Computed values

compound & space group & theory & maximum ρλ over the transport axes [×10⁻¹⁶ Ω m²] \\
\hline
Sc2RhSn6 & Cmmm & r²SCAN & 24.8 \\